{"compound": "tetragonal CaIrCoSi₂", "space_group": "I4̄m2, #119", "system": "neutral oxygen in an interstitial position, vs. pure elements, 25 atoms/cell", "method": "r2SCAN+rVV10", "formation energy [eV]": -1.83}
{"compound": "monoclinic ordered Cd₀.₅Hg₀.₂₅Zn₀.₂₅Te", "space_group": "Pm, #6", "system": "neutral tellurium monovacancy (next to 3 Cd and 1 Zn), vs. pure elements, 32 atoms/cell", "method": "r2SCAN", "formation energy [eV]": 2.68}
{"compound": "cubic CrIrAl₂", "space_group": "Fm3̄m, #225", "system": "neutral aluminum monovacancy, vs. pure elements, 32 atoms/cell", "method": "TM", "remark": "doubtful: it includes the strain energy of another functional's geometry", "formation energy [eV]": 2.17}
{"compound": "tetragonal Sc₅Se₄", "space_group": "I4/m, #87", "system": "neutral scandium monovacancy (5-fold site), 27-atom host supercell, Sc-rich regime", "method": "r2SCAN", "formation energy [eV]": 0.74}
{"compound": "SnGe6Se3Te4", "space_group": "Cm", "system": "neutral Ge vacancy (site 4 of 6), 42-atom cell, from the pure elements", "method": "HSE06", "remark": "doubtful: it includes the strain energy of another functional's geometry", "formation energy [eV]": 0.47}
{"compound": "hexagonal Hf₄AuGeN₂", "space_group": "P6̄m2, #187", "system": "neutral gold monovacancy, vs. pure elements, 32 atoms/cell", "method": "PET-MAD-S 1.6 (machine-learned potential)", "formation energy [eV]": 1.96}
{"compound": "CsKNaP", "space_group": "P-3m1", "system": "neutral K vacancy, 32-atom cell, from the pure elements", "method": "PBEsol+D3", "remark": "doubtful: it includes the strain energy of another functional's geometry", "formation energy [eV]": 1.38}
{"compound": "orthorhombic TiNbMo₁₄", "space_group": "Cmmm, #65", "system": "neutral niobium-on-molybdenum antisite (site 3 of 6), vs. pure elements, 32 atoms/cell", "method": "r2SCAN-L", "remark": "doubtful: it includes the strain energy of another functional's geometry", "formation energy [eV]": 0.06}
{"compound": "rhombohedral Sn₂Si₄CGe₅", "space_group": "R3, #146", "system": "neutral oxygen in an interstitial position, vs. pure elements, 24 atoms/cell", "method": "HSE06", "remark": "doubtful: it includes the strain energy of another functional's geometry", "formation energy [eV]": -2.89}
{"compound": "monoclinic ordered GaTe₀.₁₂₅Se₀.₆₂₅S₀.₂₅", "space_group": "Pm, #6", "system": "neutral interstitial tellurium, vs. pure elements, 32 atoms/cell", "method": "optB88-vdW", "remark": "doubtful: it includes the strain energy of another functional's geometry", "formation energy [eV]": 2.50}
{"compound": "trigonal Nb₃VN₄", "space_group": "P3m1, #156", "system": "neutral niobium monovacancy (site 3 of 3), vs. pure elements, 32 atoms/cell", "method": "r2SCAN-L", "remark": "doubtful: it includes the strain energy of another functional's geometry", "formation energy [eV]": 2.92}
{"compound": "FeSi-type TcSi", "system": "neutral technetium monovacancy, 32-atom host supercell, Tc-rich regime", "method": "PBEsol", "formation energy [eV]": 2.15}
{"compound": "monoclinic Ga₆As₅Sb", "space_group": "Pm, #6", "system": "neutral arsenic monovacancy (site 2 of 5), vs. pure elements, 48 atoms/cell", "method": "LDA", "remark": "doubtful: it includes the strain energy of another functional's geometry", "formation energy [eV]": 3.29}
{"compound": "InGa5Te3Se3", "system": "neutral Se-on-Te antisite (site 1 of 3) in a sheet, 36-atom cell, from the pure elements", "method": "LDA", "remark": "doubtful: it includes the strain energy of another functional's geometry", "formation energy [eV]": -0.48}
{"compound": "trigonal LaNiO₆At", "space_group": "P312, #149", "system": "neutral interstitial astatine, vs. pure elements, 27 atoms/cell", "method": "PBEsol", "formation energy [eV]": 4.06}
{"compound": "trigonal ordered Ba₀.₅Ca₀.₅AuAs", "space_group": "P3̄m1, #164", "system": "neutral interstitial barium, vs. pure elements, 24 atoms/cell", "method": "vdW-DF3-opt1", "remark": "doubtful: it includes the strain energy of another functional's geometry", "formation energy [eV]": 1.87}
{"compound": "W3GaAl3Ge2", "space_group": "C2", "system": "neutral Al vacancy (next to 3 Ga, 2 Ge and 5 W), 27-atom cell, from the pure elements", "method": "r2SCAN+D3(BJ)+SOC", "remark": "doubtful: it includes the strain energy of another functional's geometry", "formation energy [eV]": 3.07}
{"compound": "tetragonal LaRhSiN", "space_group": "P4/nmm, #129", "system": "neutral lanthanum monovacancy, vs. pure elements, 32 atoms/cell", "method": "SOGGA", "remark": "doubtful: it includes the strain energy of another functional's geometry", "formation energy [eV]": 4.96}
{"compound": "rhombohedral CoPdO₃", "space_group": "R3̄, #148", "system": "neutral cobalt-on-palladium antisite, vs. pure elements, 40 atoms/cell", "method": "LDA", "remark": "doubtful: it includes the strain energy of another functional's geometry", "formation energy [eV]": -1.05}
{"compound": "NaRuBi2O6", "space_group": "R3", "system": "neutral Ru-on-Bi antisite (site 1 of 2), 30-atom cell, from the pure elements", "method": "rev-vdW-DF2", "remark": "doubtful: it includes the strain energy of another functional's geometry", "formation energy [eV]": 1.30}
{"compound": "monoclinic GaBP₂", "space_group": "Pm, #6", "system": "neutral lithium in an interstitial position, vs. pure elements, 24 atoms/cell", "method": "PET-OMat-S (machine-learned potential)", "formation energy [eV]": 0.41}
{"compound": "orthorhombic ordered In₀.₅Ga₀.₅As", "space_group": "Pmc2₁, #26", "system": "neutral arsenic monovacancy (site 2 of 2), vs. pure elements, 32 atoms/cell", "method": "r2SCAN", "formation energy [eV]": 2.89}
{"compound": "Sc2CuGa2", "space_group": "P4/mbm", "system": "neutral Sc vacancy, 30-atom cell, from the pure elements", "method": "BEEF-vdW", "remark": "doubtful: it includes the strain energy of another functional's geometry", "formation energy [eV]": 2.78}
{"compound": "TiMo3C2N2", "space_group": "P3m1", "system": "neutral Mo vacancy (site 3 of 3), 32-atom cell, from the pure elements", "method": "PBEsol", "formation energy [eV]": 3.83}